Computed values

gaseous FeCl3⁺ (quintet, cation of: iron trichloride) was studied in ωB97X-D3(BJ) (remark: a ground state's spin is unsure), where its shortest center-to-ligand Fe-Cl distance equals 2.053 Å, its maximum centre-to-ligand Fe–Cl distance equals 2.161 Å, its smallest ∠(Cl–Fe–Cl) equals 78 degrees and its max. bond angle Cl-Fe-Cl equals 141 degrees.